First-principles data

## β-SnS (Cmcm), interstitial H
HSE results
remark: By its imaginary polar vibration the perfect crystal would distort at 0 K, and these numbers are for the undistorted form
(+1/0) CTL above the VBM: 0.56 eV
(+1/0) CTL below the CBM: 0.00 eV

## Ba2In (Pnma), dilute Si solute
r²SCAN results
remark: it replaces In; with a chemical potential of -1.0 eV for the replaced atom
enthalpy of dissolution of the solute from its elemental form: -0.87 eV

## zinc blende Ge₀.₅Si₀.₅ (F4̄3m, #216), Al_Si center, in the growth environment that most promotes this defect
r²SCAN with HSE06 band edges results
defect formation energy E^f for a mid-gap Fermi level: 0.19 eV

## ferroelectric orthorhombic hafnium(IV) oxide, F_O–Sc_Hf complex
HSE results
(+1/0) CTL above the VBM: 0.49 eV
(+1/0) CTL below the CBM: 5.60 eV
(0/−2) CTL above the VBM: 5.64 eV
(0/−2) CTL below the CBM: 0.44 eV

## Co₃CrO₈ (C2/m, #12)
HSE results
calculated monolayer band gap: 2.13 eV

## AgIn2AsSe2 (I-4m2), (101) surface, ending in As over In
r²SCAN+rVV10 results
vacuum work function: 5.53 eV

## (110) AgPdRhO₄ surface (Imma, #74), top layer half a layer of Ag, then 2 O, from the bulk band edges
r²SCAN results
VBM depth below vacuum: 5.19 eV

## stannite-type CZSiS, Fe_Zn center
r²SCAN with HSE06 band edges results
remark: further charges may be stable
zero-phonon line for hole capture in charge state -1: 2.04 eV
reorganization energy for hole capture by the q = -1 defect: 0.11 eV
luminescence peak if a centre of charge -1 captures a hole radiatively: 1.92 eV
300 K emission peak width (FWHM) for capture of a VBM hole by the -1 charge state: 0.18 eV

## Ba₂Sn₃O₈ (C2/m, #12), Snᵢ center
DD-RSH-CAM results
(+1/0) CTL above the VBM: 5.14 eV
(+1/0) CTL below the CBM: 0.38 eV

## (0001) ordered MoSe₁.₅S₀.₅ surface (P6̄m2, #187), top layer Se, then Mo, Se, Se, Mo, Se and S and, on the other side, top layer Se, then Mo, Se and S
r²SCAN+rVV10 results
average surface energy: 0.20 J m⁻²
cleavage energy: 25.1 meV Å⁻²
average tensile surface stress (τ_11 + τ_22)/2: 0.0 N/m

## (100) Zn₂AlO₂N surface (Cmc2₁, #36), top layer ZnO, then AlN, from the bulk band edges
HSE results
EA: 3.16 eV

## lithium hexafluorogermanate (Li₂GeF₆) (P4₂/mnm, #136), Mg_Li center, in the growth environment that most promotes this defect
r²SCAN with HSE06 band edges results
remark: further charges may be stable
defect formation energy E^f for a mid-gap Fermi level: -0.40 eV

## (001) NaGaCr₂O₈ surface (C2/m, #12), top layer half a layer of Na, then O
r²SCAN results
outward relaxation of surface Na atoms relative to the slab center: -0.21 Å

## alpha-neodymium metaborate, Be_B center, crystallographic site 4e at (0, 0.78, 0.25), synthesis conditions most favoring the defect
r²SCAN with HSE06 band edges results
remark: further charges may be stable
defect formation energy at the valence band maximum (q = 0): 1.46 eV
defect formation energy at the valence band maximum (q = -1): 2.79 eV

## (100) ScTiRu₂ surface (Fm3̄m, #225), top layer half a layer of Ru, then ScTi
r²SCAN results
vacuum work function: 3.83 eV

## (001) ordered Fe₃Ge₀.₅Si₀.₅ surface (P4/mmm, #123), top layer 2 Fe, then FeSi and, on the other side, top layer FeGe, then 2 Fe
r²SCAN results
average surface energy: 2.04 J m⁻²
average tensile surface stress (τ_11 + τ_22)/2: 3.5 N/m